Simulation summary

formula & method & remark & result \\
\hline
gas-phase ligand-exchange reaction Al(CH3)2Cl + AlI3 → Al(CH3)ClI + Al(CH3)I2 & r2SCAN-D4//ωB97X-D3(BJ) & not checked against measurements & molar reaction enthalpy ΔrH at T = 298 K -13.1 kJ/mol \\
gas-phase reaction P(NEt2)3 → P(NHEt)(NEt2)2 + C2H4 & ωB97M-V//PBE0-D3(BJ) & not checked against measurements & ΔH(298 K) of reaction 75.8 kJ/mol; ΔG_rxn at 298 K and 1 bar 22 kJ/mol; ΔG_rxn at 500 K and 1 bar -15 kJ/mol; ΔG_rxn at 700 K and 1 bar -52 kJ/mol \\
gas-phase ligand-exchange reaction MoBr4 + AlCl3 → MoBr3Cl + AlBrCl2 & PW6B95-D3(BJ)//ωB97X-D3(BJ) & not checked against measurements & molar reaction enthalpy ΔrH at T = 298 K 9.5 kJ/mol \\
gas-phase reaction CF2CCHC(CF2)OH → CF2CCCCF2 + H2O & RPBE//PBE0-D3(BJ) & not checked against measurements & enthalpy change for the reaction at 298 K 76.0 kJ/mol \\